Relaxed structures from a DFT study of RuO2 (P42/mnm); rutile-type structure, in tension along [001]

They can include metastable forms, forms that only their symmetry keeps from distorting, and reference structures, such as a clean host or a free molecule. Many lattices were held, and may come from another functional.

The crystal (RuO2), relaxed in r2SCAN with its tensile strain held at 1% and its other strains free:
{"group": "P4_2/mnm", "cell": {"a": 4.464, "c": 3.139}, "sites": [["O", "4f", 0.1939, 0.8061, 0.5], ["Ru", "2a", 0, 0, 0]]}

The crystal (RuO2), relaxed in r2SCAN with its tensile strain held at 2.5% and its other strains free:
{"group": "P4_2/mnm", "cell": {"a": 4.443, "c": 3.185}, "sites": [["O", "4f", 0.1929, 0.8071, 0.5], ["Ru", "2a", 0, 0, 0]]}

The crystal (RuO2), relaxed in r2SCAN with its tensile strain held at 5% and its other strains free:
{"group": "P4_2/mnm", "cell": {"a": 4.411, "c": 3.263}, "sites": [["O", "4f", 0.1917, 0.8083, 0.5], ["Ru", "2a", 0, 0, 0]]}

The crystal (RuO2), relaxed in r2SCAN with its tensile strain held at 7.5% and its other strains free:
{"group": "P4_2/mnm", "cell": {"a": 4.384, "c": 3.341}, "sites": [["O", "4f", 0.191, 0.809, 0.5], ["Ru", "2a", 0, 0, 0]]}

The crystal (RuO2), relaxed in r2SCAN with its tensile strain held at 10% and its other strains free:
{"group": "P4_2/mnm", "cell": {"a": 4.361, "c": 3.419}, "sites": [["O", "4f", 0.1907, 0.8093, 0.5], ["Ru", "2a", 0, 0, 0]]}

The crystal (RuO2), relaxed in r2SCAN with its tensile strain held at 12.5% and its other strains free:
{"group": "P4_2/mnm", "cell": {"a": 4.34, "c": 3.496}, "sites": [["O", "4f", 0.1906, 0.8094, 0.5], ["Ru", "2a", 0, 0, 0]]}

The crystal (RuO2), relaxed in r2SCAN with its tensile strain held at 15% and its other strains free:
{"group": "P4_2/mnm", "cell": {"a": 4.321, "c": 3.574}, "sites": [["O", "4f", 0.1907, 0.8093, 0.5], ["Ru", "2a", 0, 0, 0]]}

The crystal (RuO2), relaxed in r2SCAN with its tensile strain held at 17.5% and its other strains free:
{"group": "P4_2/mnm", "cell": {"a": 4.31, "c": 3.652}, "sites": [["O", "4f", 0.1917, 0.8083, 0.5], ["Ru", "2a", 0, 0, 0]]}

The crystal (RuO2), relaxed in r2SCAN with its tensile strain held at 20% and its other strains free:
{"group": "P4_2/mnm", "cell": {"a": 4.298, "c": 3.729}, "sites": [["O", "4f", 0.1928, 0.8072, 0.5], ["Ru", "2a", 0, 0, 0]]}

The crystal (RuO2), relaxed in r2SCAN with its tensile strain held at 22.5% and its other strains free:
{"group": "P4_2/mnm", "cell": {"a": 4.289, "c": 3.807}, "sites": [["O", "4f", 0.1937, 0.8063, 0.5], ["Ru", "2a", 0, 0, 0]]}

The crystal (RuO2), relaxed in r2SCAN with its tensile strain held at 25% and its other strains free:
{"group": "P4_2/mnm", "cell": {"a": 4.273, "c": 3.885}, "sites": [["O", "4f", 0.1959, 0.8041, 0.5], ["Ru", "2a", 0, 0, 0]]}

The crystal (RuO2), relaxed in r2SCAN with its tensile strain held at 23.75% and its other strains free:
{"group": "P4_2/mnm", "cell": {"a": 4.28, "c": 3.846}, "sites": [["O", "4f", 0.1945, 0.8055, 0.5], ["Ru", "2a", 0, 0, 0]]}

The crystal (RuO2), relaxed in r2SCAN with its tensile strain held at 21.24% and its other strains free:
{"group": "P4_2/mnm", "cell": {"a": 4.292, "c": 3.768}, "sites": [["O", "4f", 0.1931, 0.8069, 0.5], ["Ru", "2a", 0, 0, 0]]}

The crystal (RuO2), relaxed in PBEsol with its tensile strain held at 1% and its other strains free:
{"group": "P4_2/mnm", "cell": {"a": 4.45, "c": 3.124}, "sites": [["O", "4f", 0.1931, 0.8069, 0.5], ["Ru", "2a", 0, 0, 0]]}

The crystal (RuO2), relaxed in PBEsol with its tensile strain held at 2.5% and its other strains free:
{"group": "P4_2/mnm", "cell": {"a": 4.428, "c": 3.171}, "sites": [["O", "4f", 0.1919, 0.8081, 0.5], ["Ru", "2a", 0, 0, 0]]}

The crystal (RuO2), relaxed in PBEsol with its tensile strain held at 5% and its other strains free:
{"group": "P4_2/mnm", "cell": {"a": 4.395, "c": 3.248}, "sites": [["O", "4f", 0.1904, 0.8096, 0.5], ["Ru", "2a", 0, 0, 0]]}

The crystal (RuO2), relaxed in PBEsol with its tensile strain held at 7.5% and its other strains free:
{"group": "P4_2/mnm", "cell": {"a": 4.366, "c": 3.326}, "sites": [["O", "4f", 0.1894, 0.8106, 0.5], ["Ru", "2a", 0, 0, 0]]}

The crystal (RuO2), relaxed in PBEsol with its tensile strain held at 10% and its other strains free:
{"group": "P4_2/mnm", "cell": {"a": 4.341, "c": 3.403}, "sites": [["O", "4f", 0.189, 0.811, 0.5], ["Ru", "2a", 0, 0, 0]]}

The crystal (RuO2), relaxed in PBEsol with its tensile strain held at 12.5% and its other strains free:
{"group": "P4_2/mnm", "cell": {"a": 4.32, "c": 3.48}, "sites": [["O", "4f", 0.189, 0.811, 0.5], ["Ru", "2a", 0, 0, 0]]}

The crystal (RuO2), relaxed in PBEsol with its tensile strain held at 15% and its other strains free:
{"group": "P4_2/mnm", "cell": {"a": 4.299, "c": 3.558}, "sites": [["O", "4f", 0.1891, 0.8109, 0.5], ["Ru", "2a", 0, 0, 0]]}

The crystal (RuO2), relaxed in PBEsol with its tensile strain held at 17.5% and its other strains free:
{"group": "P4_2/mnm", "cell": {"a": 4.285, "c": 3.635}, "sites": [["O", "4f", 0.1899, 0.8101, 0.5], ["Ru", "2a", 0, 0, 0]]}

The crystal (RuO2), relaxed in PBEsol with its tensile strain held at 22.5% and its other strains free:
{"group": "P4_2/mnm", "cell": {"a": 4.262, "c": 3.79}, "sites": [["O", "4f", 0.193, 0.807, 0.5], ["Ru", "2a", 0, 0, 0]]}

The crystal (RuO2), relaxed in PBEsol with its tensile strain held at 21.25% and its other strains free:
{"group": "P4_2/mnm", "cell": {"a": 4.27, "c": 3.751}, "sites": [["O", "4f", 0.1919, 0.8081, 0.5], ["Ru", "2a", 0, 0, 0]]}

The crystal (RuO2), relaxed in PBEsol with its tensile strain held at 20% and its other strains free:
{"group": "P4_2/mnm", "cell": {"a": 4.275, "c": 3.712}, "sites": [["O", "4f", 0.1913, 0.8087, 0.5], ["Ru", "2a", 0, 0, 0]]}

The crystal (RuO2), relaxed in RPBE with its tensile strain held at 1% and its other strains free:
{"group": "P4_2/mnm", "cell": {"a": 4.546, "c": 3.165}, "sites": [["O", "4f", 0.1939, 0.8061, 0.5], ["Ru", "2a", 0, 0, 0]]}

The crystal (RuO2), relaxed in RPBE with its tensile strain held at 2.5% and its other strains free:
{"group": "P4_2/mnm", "cell": {"a": 4.524, "c": 3.212}, "sites": [["O", "4f", 0.193, 0.807, 0.5], ["Ru", "2a", 0, 0, 0]]}

The crystal (RuO2), relaxed in RPBE with its tensile strain held at 5% and its other strains free:
{"group": "P4_2/mnm", "cell": {"a": 4.492, "c": 3.291}, "sites": [["O", "4f", 0.192, 0.808, 0.5], ["Ru", "2a", 0, 0, 0]]}

The crystal (RuO2), relaxed in RPBE with its tensile strain held at 7.5% and its other strains free:
{"group": "P4_2/mnm", "cell": {"a": 4.465, "c": 3.369}, "sites": [["O", "4f", 0.1914, 0.8086, 0.5], ["Ru", "2a", 0, 0, 0]]}

The crystal (RuO2), relaxed in RPBE with its tensile strain held at 10% and its other strains free:
{"group": "P4_2/mnm", "cell": {"a": 4.44, "c": 3.447}, "sites": [["O", "4f", 0.1914, 0.8086, 0.5], ["Ru", "2a", 0, 0, 0]]}

The crystal (RuO2), relaxed in RPBE with its tensile strain held at 12.5% and its other strains free:
{"group": "P4_2/mnm", "cell": {"a": 4.421, "c": 3.526}, "sites": [["O", "4f", 0.1919, 0.8081, 0.5], ["Ru", "2a", 0, 0, 0]]}

The crystal (RuO2), relaxed in RPBE with its tensile strain held at 15% and its other strains free:
{"group": "P4_2/mnm", "cell": {"a": 4.402, "c": 3.604}, "sites": [["O", "4f", 0.1925, 0.8075, 0.5], ["Ru", "2a", 0, 0, 0]]}

The crystal (RuO2), relaxed in RPBE with its tensile strain held at 17.5% and its other strains free:
{"group": "P4_2/mnm", "cell": {"a": 4.393, "c": 3.682}, "sites": [["O", "4f", 0.194, 0.806, 0.5], ["Ru", "2a", 0, 0, 0]]}

The crystal (RuO2), relaxed in RPBE with its tensile strain held at 20% and its other strains free:
{"group": "P4_2/mnm", "cell": {"a": 4.384, "c": 3.761}, "sites": [["O", "4f", 0.1954, 0.8046, 0.5], ["Ru", "2a", 0, 0, 0]]}

The crystal (RuO2), relaxed in RPBE with its tensile strain held at 22.5% and its other strains free:
{"group": "P4_2/mnm", "cell": {"a": 4.372, "c": 3.839}, "sites": [["O", "4f", 0.198, 0.802, 0.5], ["Ru", "2a", 0, 0, 0]]}

The crystal (RuO2), relaxed in RPBE with its tensile strain held at 21.25% and its other strains free:
{"group": "P4_2/mnm", "cell": {"a": 4.377, "c": 3.8}, "sites": [["O", "4f", 0.1965, 0.8035, 0.5], ["Ru", "2a", 0, 0, 0]]}

The crystal (RuO2), relaxed in RPBE with its tensile strain held at 18.89% and its other strains free:
{"group": "P4_2/mnm", "cell": {"a": 4.387, "c": 3.726}, "sites": [["O", "4f", 0.1947, 0.8053, 0.5], ["Ru", "2a", 0, 0, 0]]}
